{"compound": "Sc4Ru3Si", "space_group": "P4/mmm", "system": "(110) surface, 6.9 Å film", "method": "HSE06 hybrid DFT", "theoretical bandgap [eV]": 0.00}
{"compound": "monoclinic Cr4Fe(010) slab", "space_group": "C2/m, no. 12", "system": "t_film = 8.0 Å", "method": "PBEsol+DMFT", "theoretical bandgap [eV]": 0.00}
{"compound": "monoclinic TaNbMo10", "space_group": "C2/m, no. 12", "method": "r2SCAN+SOC", "theoretical bandgap [eV]": 0.00}
{"compound": "monoclinic V2Se3SH2", "space_group": "Pm, no. 6", "method": "HSE12", "theoretical bandgap [eV]": 1.57}
{"compound": "tetragonal SrLa2(110) slab", "space_group": "I4/mmm, no. 139", "system": "t_film = 13.2 Å", "method": "r2SCAN+SOC", "theoretical bandgap [eV]": 0.00}
{"compound": "magnesium cyanamide", "system": "(11-20)-oriented slab, thickness ≈ 8 Å", "method": "HISS+SOC", "theoretical bandgap [eV]": 5.07}
{"compound": "trigonal ytterbium oxyselenide", "space_group": "P-3m1, no. 164", "method": "DFT (PBEsol)", "remark": "doubtful: two programs disagree under PBEsol; 4f levels left out", "theoretical bandgap [eV]": 1.97}
{"compound": "orthorhombic Hf6CoPd2(010) slab", "space_group": "Amm2, no. 38", "system": "t_film = 13.7 Å", "method": "r2SCAN+rVV10", "theoretical bandgap [eV]": 0.00}
{"compound": "FeMnCo2Ni8", "space_group": "P-31m", "method": "HSE06 hybrid DFT", "theoretical bandgap [eV]": 0.00}
{"compound": "tetragonal Ti4MoIr3(100) slab", "space_group": "I4/mmm, no. 139", "system": "t_film = 4.4 Å", "method": "HSE06 hybrid DFT", "theoretical bandgap [eV]": 0.00}
{"compound": "tetragonal Pt2Ni3(110) slab", "space_group": "I4/mmm, no. 139", "system": "t_film = 7.6 Å", "method": "r2SCAN+rVV10", "theoretical bandgap [eV]": 0.00}
{"compound": "trigonal Hf3NbC2Si2(11-20) slab", "space_group": "P3m1, no. 156", "system": "t_film = 6.4 Å", "method": "TM", "theoretical bandgap [eV]": 0.00}